When Co substituting for Ni (CoNi) in CdI2-type NiO$_{2}$ (1 of 18 replaced) is calculated with rVV10, the total spin moment m$_{s}$ of the cell is 1 Bohr magnetons and the largest atomic spin magnetic moment is 0.654 Bohr magnetons. When C substituting for O (CO) in α-cristobalite SiO$_{2}$ in P4$_{1}$2$_{1}$2 (doped with 3.12% carbon) is calculated with DFT-r2SCAN, the total spin moment m$_{s}$ of the cell is 2 Bohr magnetons and the largest atomic spin magnetic moment is 1.036 Bohr magnetons. When Sn substituting for Sb (site 1 of 3) in In3Al2As2Sb3 in R3m (11.1% Sn) is calculated with DFT-r2SCAN (remark: doubtful: the moment doesn't fit the electron count, so bands are partly filled on this k-mesh), the total spin moment m$_{s}$ of the cell is 0.516 Bohr magnetons and the largest atomic spin magnetic moment is 0.063 Bohr magnetons. We ran DSH on Cd substituting for B in zinc-blende BP in F-43m (1 in 27) (remark: doubtful) and found that its total spin moment m$_{s}$ of the cell is 0.250 Bohr magnetons and its largest atomic spin magnetic moment is 0.024 Bohr magnetons. We ran DFT (LDA) on Se substituting for Ga (SeGa) in wolframite-type GaTaO$_{4}$ (1 of 4 replaced) and found that its total spin moment m$_{s}$ of the cell is 0.999 Bohr magnetons. When As substituting for Se (AsSe) in PdSiS$_{2}$Se in C2/m (1 of 6 replaced) is calculated with rVV10, the total spin moment m$_{s}$ of the cell is 1 Bohr magnetons and the largest atomic spin magnetic moment is 0.179 Bohr magnetons. We ran rVV10 on a Zn dopant on a B site (site 2 of 2) in boron disulfide (BS₂) in P2₁/c (1 out of 8) and found that its total spin moment m$_{s}$ of the cell is 0.998 Bohr magnetons and its largest atomic spin magnetic moment is 0.234 Bohr magnetons. When Sb substituting for Te in Ba2Ag2SeTeF2 in P4mm (1 in 4) is calculated with DFT-PBEsol (remark: doubtful), the total spin moment m$_{s}$ of the cell is 0.333 Bohr magnetons and the largest atomic spin magnetic moment is 0.076 Bohr magnetons. When a neutral vacancy on the F sublattice (VF) in LiSrCrF$_{6}$ in P312 (27-site supercell) is calculated with SCAN+rVV10, the total spin moment m$_{s}$ of the cell is 10 Bohr magnetons and the largest atomic spin magnetic moment is 3.553 Bohr magnetons. When Sn substituting for Al (SnAl) in SrGaAlS$_{4}$ in P4/nbm (1 of 4 replaced) is calculated with r2SCAN+rVV10, the total spin moment m$_{s}$ of the cell is 1 Bohr magnetons and the largest atomic spin magnetic moment is 0.183 Bohr magnetons. We ran DFT (LDA) on Cl substituting for O (site 3 of 3) in Y2ZrO5 in C2/c (1 in 20) and found that its total spin moment m$_{s}$ of the cell is 1 Bohr magnetons and its largest atomic spin magnetic moment is 0.262 Bohr magnetons. We ran r2SCAN+rVV10 on a neutral Li interstitial ($\mathrm{Li_{i}}$) in Mg$_{4}$HfSnO$_{8}$ in F$\bar{4}$3m (28-site supercell) (remark: doubtful) and found that its total spin moment m$_{s}$ of the cell is 0.111 Bohr magnetons and its largest atomic spin magnetic moment is 0.028 Bohr magnetons.